[a mean-field microkinetic model on RPBE//rev-vdW-DF2 (worse than guessing on published processes)] Ru-on-Ru(0001) thermal ALD (Ru(PhEt)(chd) → HCOOH), doses: 10 Pa for 2 s then 100 Pa for 10 s, with 5 s purges, PhEt: ethylbenzene, chd: 1,3-cyclohexadiene (remark: this model missed its lab check; the model has no sink for the precursor's carbon, so any that stays limits growth; no growth of Ru; that may be false, as this functional puts deposition too far uphill): net Ru GPC at 100 °C = 0.00 atoms/nm², net Ru GPC at 200 °C = 0.00 atoms/nm², net Ru GPC at 300 °C = 0.00 atoms/nm², net Ru GPC at 400 °C = 0.00 atoms/nm²
[DLPNO-CCSD(T)/CBS//B3LYP-D4 plus ωB97M-V/SMD solvation] water attack on GeH2(SiH3)–H (molecular model of SiGe) with Ge–H bond scission in the aqueous phase, neat H₂O, direct path not via an adduct, 3 added explicit H₂O (remark: this method missed its lab check; the change with temperature is unreliable; ωB97M-V's barriers for Ge and SiGe are far above those from measured etch rates): log10(k_Eyring/s⁻¹) per bond at 80 °C in pure water = -19.6, log10(k_Eyring/s⁻¹) per bond at 160 °C in pure water = -15.1
[r2SCAN+rVV10] α-cristobalite SiO2(101) with 4.9 single silanols per nm², band of the Si-O stretch of O bonded to Hf and Si (mixed with the Hf-O stretch of O bonded to Hf and Si; one mode per cell) at the reacting site after the step O-H* + HfCl4 → O-HfCl3* + HCl, 1.6 nm² cell (remark: not checked against measurements; the product may have lower forms): IR intensity per cell with the field normal to the surface = 360 km/mol
[HSE06 on r2SCAN geometries] non-crystalline In–Ga–Zn oxide with [In]:[Ga]:[Zn] = 4:2:3, Zn atom (bonded to 5 O; 2.55 Å from the defect) at interstitial H (charge -1; as a hydroxyl; nearest metals Zn at 2.3 Å, Zn at 2.5 Å, Zn at 2.7 Å, In at 2.7 Å and In at 2.8 Å) (remark: such values missed their lab check; a learned potential made the glass; it may ionize in a larger cell; metals trap two of the electrons, and in HSE06 such forms are almost never as stable as charge +1): nuclear quadrupole coupling constant C_Q of ⁶⁷Zn = 38.5 MHz
[r2SCAN on HSE06 geometries] GaN (gallium mononitride), Fe dopant on a Ga site, charge -1, spin 2, about Cs symmetry, nucleus: Ga with 4 N at 1.91 to 1.97 Å, 3.18 Å from the atom with the most spin, mean of 2 alike (remark: the isotropic part lacks core polarization; in a test radical the isotropic part was over 25% off the all-electron value): ⁶⁹Ga isotropic hyperfine coupling = 4.05 MHz, ⁶⁹Ga anisotropic hyperfine parameter b (A∥ = a + 2b) = 0.65 MHz
[DFT-r2SCAN] O-deficient site (V_O) with added H close to the a-Al2O3/a-InGa3Zn2O8 interface, 0.3 Å into the a-InGa3Zn2O8 from interface 1 (remark: one site in one model; not checked against measurements): binding energy with respect to atomic H (positive = exothermic binding), q = +1 → +1 = 3.06 eV
[r2SCAN+rVV10] a proton bound to N at the 180° domain wall on (11-20) in wurtzite AlN, the armchair inversion boundary, charge +1, one defect per 107 Å² of wall (remark: not checked against measurements; the defect partly reverses its neighbours; uncorrected for its images' field, which can attract the wall): defect-to-DW binding energy (positive means attraction) = 0.450 eV, unsigned energy difference of the defect between the two domains = 0.000 eV
[DD-PBE0 on r2SCAN geometries] added Sr atom in a-SiCN:H (H content 39 at.%), Fermi level in the centre of the gap (remark: not checked against measurements; the glass is a bond-switching model; no lower charge was tried): equilibrium charge state = 0.00 e
[r2SCAN ΔSCF on r2SCAN+rVV10 geometries] amorphous Si3N4 with NH2 and NH surface densities of 4.3 and 4.3 nm⁻², respectively, O atom (in C5HF6O2, which has no bond to the surface; bonded to C; accepting an H bond from N; one of 2 alike) of reacted hexafluoroacetylacetone (enol) (split into C5HF6O2 (with no bond to the surface) and H (on N)), at a coverage of 0.86/nm² (remark: not checked against measurements; one small patch, and a learned potential made the glass; the surface is metastable, as it has a lower form; other products may be lower): core-level O 1s binding-energy shift (relative to O bonded to C in gaseous Hhfac) = -3.67 eV, initial-state part of the O 1s shift (relative to O bonded to C in gaseous Hhfac) = -2.45 eV, final-state (screening) part of the O 1s shift (relative to O bonded to C in gaseous Hhfac) = -1.22 eV
[HISS] InGaZnO4 (indium gallium zinc oxide) [P2/m], Sb dopant on a Ga site, ordered-cation model, N↑ − N↓ equivalent to 1 μB at q = +1 and 0 μB at q = 0 (remark: one charge is never the lowest (negative U); such values missed their lab check): E_rel (q = +1, from the q = 0 geometry) = 1.53 eV, dimensionless Huang–Rhys coupling constant S for the defect relaxing in charge state +1 from its charge 0 geometry = 45, ħω_eff, charge state q = +1, along the +1/0 configuration coordinate = 30 meV, E_rel (q = 0, from the q = +1 geometry) = 1.14 eV, dimensionless Huang–Rhys coupling constant S for the defect relaxing in charge state 0 from its charge +1 geometry = 43, ħω_eff, charge state q = 0, along the +1/0 configuration coordinate = 23 meV
[RPBE//rev-vdW-DF2] decomposition of surface-bound CH3N(CH2)CHC(CH2)O to surface-bound CH2N(CH2)CHC(CH2)O and hydrogen adatom on Cu(111): activation barrier relative to the adsorbed reactant = 1.20 eV
[r2SCAN + transition-state theory with a kT/h prefactor] regular O atom near the interface of amorphous Al2O3 on ZnO(11-20), 3.1 Å into the amorphous Al2O3 from interface 1, total charge +1, reaction: O-H → H on another O, sought towards the channel's middle (remark: one path at one site in one model; not checked against measurements): common logarithm of the forward rate coefficient in s⁻¹, with zero-point correction, at 125 °C = 0.5, common logarithm of the forward rate coefficient in s⁻¹, with zero-point correction, at 400 °C = 5.8, log10(k_rev/s⁻¹) with zero-point energy correction at 125 °C = 5.2, log10(k_rev/s⁻¹) with zero-point energy correction at 400 °C = 8.6